* RhRuTi4 (P4/mmm): hybrid DFT (HSE06) computed E_gap 0.00 eV
* Au2VNb3 (C2/m): HISS DOS within ~0.4 eV of EF 0.473 states/eV per atom
* CrCo (Pm-3m), on the lattice of CrAl: MACE-MPA-0 (machine-learned potential) B0 88 GPa
* C30H12O4 (P-1), at 4 GPa: rVV10 largest C–ligand distance in the first coordination shell 1.452 angstrom, (V − V0)/V0 -13.40 %
* Al2CuCo (Cmme): N12 ΔHf -0.41 eV per atom
* Al3GaSc3N7 (R3m), +2% uniaxial strain along [1-100], other dimensions held: DFT (r2SCAN) (remark: doubtful) electron effective mass 0.48 m0
* V6C3N (R3): PET-MAD-S 1.6 (machine-learned potential) C44 145.8 GPa, ν (Hill average) 0.281, longitudinal wave speed cL in a polycrystal 8.418 km s⁻¹, transverse wave speed cT in a polycrystalline solid 4.644 km s⁻¹, Debye temperature from elastic constants 715.3 K
* InAsSTe2 (Imm2): hybrid DFT (HSE06) computed E_gap 0.00 eV